At the PBEsol level, randomly located silicon vacancy defects (V_Si) in orthorhombic zirconium disilicide in Cmcm (Si-site fraction 9%, overall site fraction 5.9/100) shows a crystal density of 4.88 g/cm3 and a volumetric strain with respect to the ideal crystal with an equal number of sites (error bar of at least 0.5 percentage points) of -0.9 %.
According to ωB97M-V//ωB97X-D3(BJ), the gas-phase DEA reaction e⁻ + TaF → Ta⁻ + F (remark: not checked against measurements; includes a large, rough spin-orbit shift; an atom's spin-orbit lowering may be too small) has a reaction threshold energy from thermochemistry at 0 K of 6.13 eV.
At the scalar-relativistic r²SCAN level, an isolated neutral S–W atom pair (lowest-energy electronic solution found) shows an E(HOMO) at a distance of 0.25 Å of -4.57 eV, an E(HOMO) at a distance of 0.3 Å of -3.40 eV, an E(HOMO) at a distance of 0.35 Å of -3.96 eV, an E(HOMO) at a distance of 0.4 Å of -3.46 eV, an E(HOMO) at a distance of 0.45 Å of -4.40 eV and an E(HOMO) at a distance of 0.5 Å of -4.33 eV.
According to PBEsol, defective CaTiO₃ in the perovskite structure with 1 Ca vacancy and 2 Ti-site Nb per 8 f.u. (most favorable arrangement found, cell and ions relaxed, space group P1, referred to pseudo-cubic axes a ≤ b ≤ c) (remark: not checked against measurements; the cell is polar, so this may be a frozen ferroelectric's response; includes local shifts around the defects) has an ionic contribution to the polarization based on formal charges of 15.3 μC/cm2.
At the r²SCAN+rVV10 on rev-vdW-DF2 geometries level, an ordered monolayer of the carboxylic acid C13H26O2 (R-COOH → RCOO* + ½ H2, R = dodecyl) on bare (110)-oriented tungsten surface (remark: this kind of calculation missed its lab check; at one density or more, a carboxylate has bent over, and binds through its carbon too; at one density or more, a packing with broken molecules is lower, so the layer may not last) shows a grafting density giving the lowest per-molecule energy (of 3.54, 4.04 and 4.72) of 3.54 molecules/nm².
At the rev-vdW-DF2 level, the reaction Ru(CH3)Cp(CO)* → Ru(CH3)(Cp)* + CO* on Ru(0001) (remark: this method missed its lab check) shows an E_a from the adsorbed reactant of 0.21 eV.
At the detailed balance with unit sticking on optB88-vdW//rev-vdW-DF2 level, AlH(CH₃)Cl adsorbed on the (110) facet of Al₃Ta with Al as the terminating layer (remark: the same calculation in rev-vdW-DF2 missed its lab check on binding energies) shows a desorption rate constant at 200 °C, log10(k/s⁻¹) of -2.6, a desorption rate constant at 300 °C, log10(k/s⁻¹) of 0.9 and a desorption rate constant at 400 °C, log10(k/s⁻¹) of 3.3.
At the rev-vdW-DF2 level, SiClF2 adsorbed on Si-terminated PtSi(011) (axes b < a < c) (remark: this method missed its lab check) shows an E_f (vs. HF(g), SiH₄(g), HCl(g), H₂(g)) of -4.25 eV.
According to RPBE on rescaled r²SCAN geometries, (111) cleavage through a layer of substitutional Ga on Al sites in cubic aluminium in Fm-3m (3.63 Ga atoms/nm² (1 per 4 primitive surface cells), charge-neutral supercell, cleaved between atomic layers 2.30 Å apart) (remark: the same calculation in r2SCAN missed its lab check) has a change in relaxed work of separation per Ga atom (bulk-to-surface segregation energy, negative if embrittling) of -0.26 eV and a relative shift of the relaxed separation work from the pure-crystal value of -9.7 %.
At the LAK on r²SCAN geometries level, an H atom (of a hydroxyl; nearest O at 0.982 and 1.91 Å; its O has In at 2.24 Å (which has 6 O), In at 2.31 Å (5 O), In at 2.33 Å (6 O)) at interstitial H (charge -1; as a hydroxyl; nearest metals In at 2.4 Å, In at 2.6 Å, In at 2.6 Å, Ga at 2.7 Å and In at 3.0 Å) in amorphous In-Ga-Zn-O (In:Ga:Zn = 5:1:3) (remark: such values missed their lab check, which had only other elements; a learned potential made the glass; the structure isn't a minimum in HSE06; it may ionize in a larger cell; metals trap two of the electrons, and in HSE06 such forms are almost never as stable as charge +1) shows a ²H quadrupole coupling constant C_Q of 0.246 MHz and a η_Q of 0.03.
According to harmonic transition-state theory on r²SCAN+rVV10//rev-vdW-DF2, the reaction cyclo[C(CCH)CCHCHCHCH]* → cyclo[C(C)CCHCHCHCH]* + CH* on Mo(110) precovered with 10.7 O per nm² (1.12 nm² cell) (remark: the same calculation in rev-vdW-DF2 missed its lab check on clean surfaces' barriers; the layer rearranges into a higher form than its reference, and a lower one may exist; the layer has a lower arrangement that the search missed; the barrier may be too high, as the path starts above the reactants' lowest state) has a log10 k_f(200 °C) in s⁻¹ of -2.4, a log10 k_f(300 °C) in s⁻¹ of 0.2 and a log10 k_f(400 °C) in s⁻¹ of 2.1.
According to r2SCAN, polar orthorhombic (Pca21) HfO2 with Mg on 3.12% of the cation sites and compensating vacancies on 1.56% of the O sites ((111) film at -2% biaxial strain, one quasi-random Hf31MgO63 cell, uniform polarization reversal with the polar and spacer layers swapping roles) (remark: not checked against measurements) has an end-point energy difference of the switching path (final minus initial) at fixed dopant arrangement of 25.7 meV per formula unit and a c-axis spontaneous polarization, half the polarization change on switching of 52.4 μC/cm2.
At the rev-vdW-DF2 level, CH₃NCH₂* → CH₃NCH* + H* on the Al-terminated θ-CuAl₂(001) surface shows a breaking C-H bond distance at the TS of 1.69 angstrom, a TS imaginary mode frequency with a frozen slab (absolute value) of 462 1/cm, a net adsorbate charge at the transition state from Bader analysis of -1.61 e and a ZPE(TS) − ZPE(reactant state) of -0.16 eV.
At the PBEsol on HSE06 geometries level, interstitial H (charge +1; 1.7 Å into the amorphous HfO2 from the interface; nearest its centre are H at 0.0 Å, O at 1.0 Å and O at 1.7 Å) in a stack of a-HfO₂ on a-InGaZnO₄ (remark: atoms' shifts narrowly missed their lab check; one small model of the interface) shows a Hf 4f ΔBE due to the defect (initial state, single atom, r = 3.0 Å from the defect centre) of 0.34 eV, a defect-induced initial-state O 1s binding-energy shift for one atom 3.0 Å from the defect center (lower-valued of 2 site types at that distance) of -0.06 eV, a change in O 1s binding energy on introducing the defect (initial-state model, single atom, higher in value of 2 kinds of site 3.0 Å from the defect centre) of 0.10 eV, a Hf 4f ΔBE due to the defect (initial state, single atom, r = 3.3 Å from the defect centre) of -0.02 eV, an In 3d ΔBE due to the defect (initial state, single atom, r = 3.3 Å from the defect centre) of 0.18 eV and an O 1s ΔBE due to the defect (initial state, single atom, r = 3.3 Å from the defect centre) of 0.13 eV.
According to CCSD(T)//ωB97X-D3(BJ), gaseous SiCl2(OMe2) (name: dichloro(dimethyl ether)silicon) (remark: not checked against measurements) has a vertical ionization potential of 8.63 eV, an adiabatic ionization potential of 7.67 eV, an electron affinity (adiabatic, anion in loosely held pieces) of 0.76 eV and a vertical detachment energy (VDE) of the anion as a loosely bound fragment complex of 1.62 eV.
According to RPBE, interstitial N at the Σ9 (221)[1-10] symmetric tilt grain boundary in CsCl-type RuAl (one solute atom per 0.80 nm²) (remark: not checked against measurements) has a Rice-Wang change in work of separation per solute atom, solute at its most stable site on either fracture surface (negative if embrittling) of -1.08 eV.